DFT results

P4N4F8 (P21/c) by hybrid DFT (HSE06) => theoretical band gap 7.1 eV